First-principles data

Calculations on SbTiO3 (space group P4mm) with PBE yield a calculated E_g of 0.00 eV.
Calculations on BaSrHfZrO6 (space group F-43m, cubic) with HSE06@PBE yield a calculated E_g of 5.29 eV.